Task: estimate the DFT (PBEsol) result for marcasite FeS2 (remark: doubtful).
Answer: mean electronic relative permittivity 20.18 and long-wavelength refractive index (mean over directions) 4.492
Experimentally, FeS2 (Pa-3) has an electronic permittivity of 19.8 (298 K) and a refractive index of 3.07.

Q: What does PBE+D3(BJ) give for WSeS (P-6m2) (superlattice, 4/4 stacking)?
A: The mean electronic relative permittivity is 12.43 and the long-wavelength refractive index (mean over directions) is 3.525.

Q: What does DFT (PBE) give for HfZrO4 (Pmma) (superlattice, 2/2 stacking)?
A: The mean electronic relative permittivity is 4.259.

Q: What does DFT (PBEsol) give for Sr2MgZnF8 (P4/mmm) (superlattice, 1/1 stacking)?
A: The mean electronic relative permittivity is 2.445.

Task: estimate the DFT (PBE) result for Cs2HgPbF6 (P4/mmm) (1 + 1 superlattice).
Answer: mean electronic relative permittivity 3.084 and long-wavelength refractive index (mean over directions) 1.756